First-principles data

When MoPbO4 in I41md is calculated with LAK, the calculated E_gap is 1.4 eV.